compound	method	energy change in the hop [eV]
O-Si⁴⁺-O pathway for silicon migration around site 33 in glassy SiO2 (model C, θ(Si-O-Si) = 126° and 155°)	HSE06 (VASP, on relaxed structures, force limit: 0.015)	0.200